crystal & symmetry & case & theory & electron affinity [eV] \\
\hline
Ge-I & - & (110) face, 10.2 Å film, hydrogen-capped & DFT (PBEsol) & 3.83 \\
Ca1 Mg1 S2 & R$\bar{3}$m & (10$\bar{1}$0) face, 6.7 Å film & PBE+D3 & 3.25 \\